Simulation summary

compound; space group; case; functional; remark; result; experiment
YAl3N4; Cmc21; -; r2SCAN; -; net magnetic moment 0.00 μB per atom; -
orthorhombic AlCuSeS; Pna21, orthorhombic; light: 405, lifetime: 1, gap: HSE06, bands: semilocal; HSE06, with r²SCAN's spin-orbit correction; -; calculated band gap in the cell 2.81 eV; -
Cu2CdO2; P-4c2; -; r²SCAN+rVV10; -; bulk modulus 106 GPa; -
α-SnS; Pnma; -; AFQMC on cohesion (with the RPA's size correction); -; "cohesive energy by AFQMC 3.77 eV per atom; share of the cohesive energy that comes from correlation 54 %"; cohesive energy 3.53 eV per atom (heats of formation)
Li7Mn20O40; Cm; -; r²SCAN+U; -; volume 10.4 Å³ per atom; -
monoclinic ZnHg2Se2I2; C2, monoclinic; -; r2SCAN; -; bulk modulus 19 GPa; -
rhombohedral Zn2N; R-3m, rhombohedral; -; r2SCAN; -; volume 13.4 Å³ per atom; -
tetragonal Tl5Te2Cl; I4/mcm, tetragonal; -; r²SCAN+rVV10; -; formation energy -0.55 eV per atom; formation enthalpy -377.1 kJ/mol (298 K, EMF)
orthorhombic ScSbS3; Pnma, orthorhombic; -; r²SCAN+rVV10; -; formation energy -1.22 eV per atom; -
monoclinic Mo2O2BrCl5; Cm, monoclinic; -; r²SCAN+U+rVV10; -; bulk modulus 17 GPa; -
Fe3Ni2Si3; P63/mcm; -; PBEsol; -; calculated band gap 0.00 eV; -
tetragonal ThCu2O4; P42/nnm, tetragonal; -; r²SCAN+U; not an altermagnet; "spin polarisation of a current along its best direction 0.00 %; largest altermagnetic splitting 0.00 eV; mean altermagnetic splitting 0.000 eV"; -
rhombohedral yttrium orthoscandate; R3c, rhombohedral; -; r²SCAN, from the elastic constants; -; "longitudinal sound speed of a polycrystal 7.44 km/s; shear sound speed of a polycrystal 4.06 km/s; Debye temperature from the elastic constants 574 K"; -
MnPt2AsF3; P-1; -; r²SCAN+rVV10; -; formation energy -1.70 eV per atom; -
tetragonal Hg2GeTe4; I-4, tetragonal; -; r²SCAN+rVV10; -; volume 32.6 Å³ per atom; -
Ti2VCN2; I4/mmm; no spin; r2SCAN; -; "shear modulus 207 GPa; Young's modulus 504 GPa"; -